HSE06 run on ZnV5 in Cmmm (remark: doubtful: it includes the strain energy of another functional's geometry) finished: ΔHf = -0.01 eV per atom